formula  case  functional  remark  I<sub>IR</sub> per cell (E ⊥ surface) [km/mol]
SiO<sub>2</sub> (amorphous, surface OH: 4.1 nm⁻²)  band of the O-H stretch of hydrogen-bonded OH bonded to Si (one mode per cell) at the reacting site before the step O-H* + O-Ru(C5H5)* → (O)2Ru* + CpH (earlier: RuCp2 binds at O-H and loses Cp as CpH), in-plane cell area of 1.5 nm²  DFT-PBEsol  not checked against measurements; one small patch, and a learned potential made the glass  11